{"formula": "ordered Hf0.25Ti0.75Se2", "sg": "C2/m", "case": "at a pressure of 1.5 GPa", "xc": "GFN1-xTB (tight binding)", "remark": "doubtful: it relaxed to a cell whose proportions differ from the given one's by over 8%", "calculated Eg [eV]": 0.00}
{"formula": "PtPdAuGa", "sg": "P4mm", "xc": "r2SCAN", "D(E) averaged from about 0.2 eV below to about 0.2 eV above EF [states/eV per atom]": 0.273, "average Fermi velocity [10⁵ m/s]": 8.971, "arithmetic mean of the Voigt and Reuss shear moduli [GPa]": 43.64, "E_Hill [GPa]": 121.1, "second-order elastic constant C11 [GPa]": 233.9, "second-order elastic constant C12 [GPa]": 144.8}
{"formula": "Cs2InH5", "sg": "P4/mmm", "case": "+1% strain applied along the [110] axis", "xc": "PBEsol", "conduction-band effective mass [m_0]": 0.39}
{"formula": "C2H6Zn", "sg": "P2_1/c", "case": "at a pressure of 2 GPa", "xc": "r2SCAN+D3(BJ)", "conduction-band effective mass [m_0]": 0.94}
{"formula": "Na2SnCl4", "sg": "Cmmm", "xc": "PBEsol", "remark": "without LO-TO splitting", "maximum zone-center phonon frequency (no LO-TO splitting) [cm^-1]": 205}
{"formula": "Sc3Fe2Cu6Ni", "sg": "R-3m", "xc": "PET-OMat-S (machine-learned potential)", "arithmetic mean of the Voigt and Reuss shear moduli [GPa]": 42.47, "E_Hill [GPa]": 113.5, "second-order elastic constant C11 [GPa]": 170.0, "second-order elastic constant C12 [GPa]": 97.78, "second-order elastic constant C13 [GPa]": 76.77, "second-order elastic constant C33 [GPa]": 199.9}
{"formula": "La2PO2", "sg": "I4/mmm", "xc": "PET-OMat-S (machine-learned potential)", "remark": "without LO-TO splitting", "maximum zone-center phonon frequency (no LO-TO splitting) [cm^-1]": 459}
{"formula": "TlPbIBr2", "sg": "Cmc21", "xc": "PBEsol", "conduction-band effective mass [m_0]": 0.37}
{"formula": "ordered InAs0.875Sb0.125", "sg": "P-4m2", "xc": "HSE12", "calculated smallest direct gap [eV]": 0.558, "hole effective mass (harmonic mean over directions) [m_0]": 0.080}
{"formula": "Pb2HgO2Cl2", "sg": "C2/m", "xc": "SCAN", "E_onset (α = 10 μm⁻¹) [eV]": 3.429, "reflectance at 589 nm [%]": 17.30, "refractive index at 589 nm": 2.424, "extinction coefficient k at 589 nm": 0.000, "refractive index at 193 nm": 2.240, "extinction coefficient k at 193 nm": 1.350}
{"formula": "K2Cu", "sg": "P6/mmm", "xc": "PBEsol", "volume per atom [A^3/atom]": 34.4}
{"formula": "Cd3HgS2Te2", "sg": "R3m", "xc": "MACE-MPA-0 (machine-learned potential)", "volume per atom [A^3/atom]": 31.4}
{"formula": "CuGaSiTe4", "sg": "I-4", "case": "in the CuInSiTe4 lattice", "xc": "HSE06", "calculated smallest direct gap [eV]": 1.877, "arithmetic mean of the Voigt and Reuss shear moduli [GPa]": 18.14, "E_Hill [GPa]": 44.21, "second-order elastic constant C11 [GPa]": 45.23, "second-order elastic constant C12 [GPa]": 13.15, "second-order elastic constant C13 [GPa]": 19.99}
{"formula": "Hf2CoIn", "sg": "P4/mmm", "xc": "LDA", "remark": "doubtful", "formation energy per atom [eV per atom]": -0.31}
{"formula": "alpha-CO", "sg": "P2_13", "xc": "vdW-DF2", "volume per atom [A^3/atom]": 20.6}
{"formula": "KTlInTiCl6", "sg": "R3", "case": "+2% biaxial strain in the (11-20) plane", "xc": "PBEsol", "net spin moment [Bohr magnetons per atom]": 0.10}
{"formula": "YTiNO2", "sg": "I2_12_12_1", "xc": "PBEsol", "calculated Eg [eV]": 1.37}
{"formula": "B6NP5", "sg": "Pmm2", "xc": "LDA", "remark": "doubtful: it includes the strain energy of another functional's geometry", "formation energy per atom [eV per atom]": -0.43}
{"formula": "BaLaFeSnO6", "sg": "Pc", "case": "spins alternating (001) planes", "xc": "PBEsol", "maximum spin magnetic moment on a single atom [μB]": 3.800, "ΔE relative to the FM-initialized calculation [meV per Fe atom]": -73.86}
{"formula": "Mg2AgGaSeO3", "sg": "Cm", "xc": "evGW@r2SCAN", "calculated smallest direct gap [eV]": 2.950}
{"formula": "Pd2AlSn", "sg": "P2_1/c", "case": "-1.6% strain applied along the [001] axis", "xc": "r2SCAN", "volume per atom [A^3/atom]": 17.3}
{"formula": "Rb3CoH6", "sg": "Fm-3m", "case": "(111) in-plane biaxial strain of -1.2%", "xc": "PBEsol", "volume per atom [A^3/atom]": 14.7}
{"formula": "CoIn2", "sg": "Fm-3m", "xc": "AM05", "D(E) averaged from about 0.2 eV below to about 0.2 eV above EF [states/eV per atom]": 0.782, "average Fermi velocity [10⁵ m/s]": 5.272}
{"formula": "SnPb2S3", "sg": "P-3m1", "xc": "MACE-MPA-0 (machine-learned potential)", "volume per atom [A^3/atom]": 26.5}
{"formula": "RuCoCuAl", "sg": "P4mm", "case": "shear strain of +4.5% between the [001] and [110] directions", "xc": "HSE06", "remark": "doubtful: the cells may be in different spin or electronic states, so their differences needn't come from the stated change", "D(E) averaged from about 0.2 eV below to about 0.2 eV above EF [states/eV per atom]": 0.343, "spin polarisation of the electronic states near the Fermi level [%]": -42.60, "maximum spin magnetic moment on a single atom [μB]": 1.742}
{"formula": "Pb4H6Cl10Si4", "sg": "P-1", "case": "at a pressure of 3 GPa", "xc": "GLLB-SC", "remark": "doubtful", "hole effective mass (harmonic mean over directions) [m_0]": 0.855}
{"formula": "CdSrPBr", "sg": "R3m", "xc": "DSH", "calculated smallest direct gap [eV]": 2.326}
{"formula": "CrNiF6", "sg": "R-3", "case": "(0001) in-plane biaxial strain of -3%", "xc": "HSE06", "strain perpendicular to the (0001) plane [%]": 1.660}
{"formula": "SrPd5Ga2", "sg": "Immm", "case": "(100) in-plane biaxial strain of -1.2%", "xc": "HSE06", "calculated Eg [eV]": 0.00}
{"formula": "In4Al3NP6", "sg": "R3m", "xc": "PET-OMat-S (machine-learned potential)", "remark": "without LO-TO splitting", "maximum zone-center phonon frequency (no LO-TO splitting) [cm^-1]": 498}
{"formula": "NiAs-type TiTe", "sg": "P63/mmc", "xc": "PBEsol", "D(E) averaged from about 0.2 eV below to about 0.2 eV above EF [states/eV per atom]": 0.639, "average Fermi velocity [10⁵ m/s]": 2.131}
{"formula": "Cu2AgIn4", "sg": "R-3m", "xc": "MACE-MPA-0 (machine-learned potential)", "arithmetic mean of the Voigt and Reuss shear moduli [GPa]": 16.17, "E_Hill [GPa]": 44.00, "second-order elastic constant C11 [GPa]": 68.69, "second-order elastic constant C12 [GPa]": 44.38, "second-order elastic constant C13 [GPa]": 40.53, "second-order elastic constant C33 [GPa]": 85.70}